{"formula": "bare Ru(0001)", "case": "reaction HfI4 → HfI3* + I* at a full inhibitor layer of butanal (bound by butanal → C4H7O* + ½ H2; 3.8 per nm²), less one molecule per cell,, 1.57 nm² cell", "xc": "r2SCAN+rVV10", "remark": "not checked against measurements; the inhibitors move aside, over an unknown barrier", "reaction energy (from the separated reactants to the adsorbed products) [eV]": -4.39}
{"formula": "bond scission of adsorbed HCO that gives CO* and H* on rhodium (211)", "xc": "r2SCAN+rVV10//rev-vdW-DF2", "remark": "not checked against measurements; the slab's lower magnetic state isn't used", "reaction energy (each species adsorbed separately) [eV]": -0.93}
{"formula": "methyl-functionalized amorphous SiO2 (model of SiOCH) with 2.8 Si-CH3/nm² and 1.4 OH/nm²", "case": "reaction O-H* + Ru(acac)2(CO)2 → O-Ru(acac)(CO)2* + Hacac (Ru(acac)2(CO)2 = bis(acetylacetonato)dicarbonylruthenium) at a full inhibitor layer of bis(dimethylamino)dimethylsilane (bound by SiMe2(NMe2)2 + H* → SiC4H12N* + C2H7N; 0.7 per nm²), A = 1.45 nm² per cell", "xc": "HSE06-D3(BJ)//r2SCAN+rVV10", "remark": "not checked against measurements; one patch of a glass that a learned potential made; the slab may have a lower form", "reaction energy (from the separated reactants to the adsorbed products) [eV]": 0.19, "reaction energy (from the separated reactants to the separated products) [eV]": 1.33}
{"formula": "amorphous Ta2O5 with 4.7 OH per nm²", "case": "reaction AcOH → OAc* + H* (by O-H scission; AcOH = acetic acid), 1.27 nm² cell", "xc": "r2SCAN+rVV10", "remark": "not checked against measurements; one patch of a glass that a learned potential made; the slab has a lower form", "reaction energy (from the separated reactants to the adsorbed products) [eV]": -1.27}
{"formula": "biaxially strained H-covered Si(001)-(2×1), ε = +3.0%", "case": "reaction H(g) + H* → H2(g) (abstraction by a radical) at a surface Si atom, A = 2.51 nm² per surface cell", "xc": "HSE06-D3(BJ)//r2SCAN+rVV10 with a ωB97M-V cluster correction", "remark": "not checked against measurements", "reaction energy (from the separated reactants to the separated products) [eV]": -1.08, "reaction energy (from the separated reactants to the adsorbed products, before desorption) [eV]": -1.10, "desorption energy of the gaseous product [eV]": 0.03}
{"formula": "a-Al2O3 (7.2 OH/nm²) after the reaction O-H* + Mo(NMe2)4 → O-Mo(NMe2)3* + HNMe2", "case": "reaction Mo(NMe2)3* + H2 → MoH(NMe2)2* + HNMe2, A = 1.11 nm² per cell", "xc": "ωB97M-V//r2SCAN+rVV10", "remark": "not checked against measurements; a structure isn't fully relaxed; one patch of a glass that a learned potential made; the precursor's own reaction is doubtful; the slab has a lower form", "reaction energy (from the separated reactants to the separated products) [eV]": 0.89}
{"formula": "bond scission of adsorbed MoO2Br that gives MoO2* and Br* on molybdenum (321)", "xc": "rev-vdW-DF2", "remark": "this method puts whole depositions too far uphill", "reaction energy (each species adsorbed separately) [eV]": -0.84}
{"formula": "β-Si3N4(0001) with 6.0 OH/nm² and 6.0 NH/nm²", "case": "reaction aniline → NHPh* + H* (by N-H scission, opening one of the surface's Si-N bonds), A = 1.50 nm² per cell", "xc": "rev-vdW-DF2//r2SCAN+rVV10", "remark": "not checked against measurements; the slab has a lower form", "reaction energy (from the separated reactants to the adsorbed products) [eV]": 1.19}
{"formula": "the reaction AlH2(CH3)* → AlH(CH3)* + H* on Al-terminated Al3Ta(110)", "xc": "rev-vdW-DF2", "remark": "this method puts whole depositions too far uphill", "reaction energy (each species adsorbed separately) [eV]": 0.70}
{"formula": "the reaction SiF(CH3)2* → SiFCH3* + CH3* on W(110)", "xc": "r2SCAN+rVV10//rev-vdW-DF2", "remark": "not checked against measurements", "reaction energy (each species adsorbed separately) [eV]": -0.54}
{"formula": "the reaction Ir(C2H4)2(Cp)* → Ir(C2H4)2* + (Cp)* on Al/Ir-terminated IrAl(110)", "xc": "r2SCAN+rVV10//rev-vdW-DF2", "remark": "this method puts whole depositions too far uphill", "reaction energy (each species adsorbed separately) [eV]": -2.16}
{"formula": "bond scission of adsorbed IrO(CH2CHCHCH2) that gives Ir(CH2CHCHCH2)* and O* on iridium (211)", "xc": "RPBE//rev-vdW-DF2", "remark": "this method puts whole depositions too far uphill", "reaction energy (each species adsorbed separately) [eV]": -0.74}
{"formula": "bare TiN(100)", "case": "reaction C2H3O2* → C2H3O* + O* at a full inhibitor layer of acetic acid (bound by AcOH → C2H3O2* + ½ H2; 5.6 per nm²), 1.78 nm² cell", "xc": "optB88-vdW//r2SCAN+rVV10", "remark": "r2SCAN+rVV10 missed its lab check on layers' densities and losses; the products may lie far above their lowest places", "reaction energy (to the adsorbed products) [eV]": 1.93}
{"formula": "the reaction vtms* → Si(CH3)2(CHCH2)* + CH3* on Al-terminated θ-CuAl2(001)", "case": "vtms: vinyltrimethylsilane, SiC5H12", "xc": "RPBE//rev-vdW-DF2", "remark": "not checked against measurements", "reaction energy (each species adsorbed separately) [eV]": 0.20}
{"formula": "reaction cyclo[CH2CH2CH2CH2CH2]* → cyclo[CH2CH2CH2CH2CH]* + H* on Si-terminated C49-TiSi2(021) (axes a < c < b)", "xc": "rev-vdW-DF2", "remark": "not checked against measurements", "reaction energy (each species adsorbed separately) [eV]": -0.49}
{"formula": "OSG (SiCOH) with one methyl group per Si atom (modeled as Si22C22O33H66)", "case": "reaction Si-O + HBr → Si-Br + H-O of one molecule with one Si-O bond, at one 1.65 Å bond in a bridge with Si–O–Si angle 128°, chosen for an energetically low product, nearest neighbours 3 O and 1 C for the attacked Si and 2 Si for the leaving O", "xc": "PBE0-D3(BJ) on r2SCAN+rVV10 geometries", "remark": "the same calculation in r2SCAN+rVV10 missed its lab check on reaction energies; the glass is a bond-switching model", "reaction energy (from the free gas and the empty glass, negative if favourable) [eV]": -0.32}
{"formula": "amorphous HfO2 with 6.7 OH/nm²", "case": "reaction O-H* + HfCp(NMe2)3 → O-Hf(C5H5)(NMe2)2* + HNMe2 (HfCp(NMe2)3 = (cyclopentadienyl)tris(dimethylamido)hafnium) at a full inhibitor layer of aniline (bound by aniline + OH* → C6H6N* + H2O; 4.2 per nm²), less one molecule per cell,, A = 1.19 nm² per cell", "xc": "r2SCAN+rVV10", "remark": "not checked against measurements; a surface atom is drawn up, over an unknown barrier; one patch of a glass that a learned potential made", "reaction energy (from the separated reactants to the adsorbed products) [eV]": 0.24, "reaction energy (from the separated reactants to the separated products) [eV]": 0.35}
{"formula": "amorphous TiO2 with 4.1 OH/nm²", "case": "reaction HfCp2Cl2 → Hf(C5H5)2Cl* + Cl* (HfCp2Cl2 = dichlorobis(cyclopentadienyl)hafnium), A = 1.46 nm² per cell", "xc": "ωB97M-V//r2SCAN+rVV10", "remark": "not checked against measurements; one patch of a glass that a learned potential made", "reaction energy (from the separated reactants to the adsorbed products, with the surface annealed) [eV]": -1.50}
{"formula": "surface-fluorinated bixbyite In2O3(111) (F coverage: 3.4 atoms/nm²)", "case": "ligand transfer F* + Si(CH3)3(NMe2) → NMe2* + SiF(CH3)3, which hands NMe2 to a top In atom (originally bonded to 3 O and 3 F), surface area of 1.78 nm² per cell", "xc": "ωB97M-V//r2SCAN+rVV10", "remark": "not checked against measurements", "reaction energy (from the separated reactants to the separated products, in the surface's lowest form found) [eV]": -0.30}
{"formula": "AlBr2* ⟶ AlBr* + Br* at the Al-terminated (110) facet of γ-phase TiAl", "xc": "optB88-vdW//rev-vdW-DF2", "remark": "this method puts whole depositions too far uphill", "reaction energy (each species adsorbed separately) [eV]": 0.21}
{"formula": "bare Cu(100)", "case": "reaction SiMe3(NMe2) → C5H14NSi* + H* (by C-H scission; SiMe3(NMe2) = (dimethylamino)trimethylsilane), 1.01 nm² cell", "xc": "rev-vdW-DF2//r2SCAN+rVV10", "remark": "not checked against measurements", "reaction energy (from the separated reactants to the adsorbed products) [eV]": -0.30}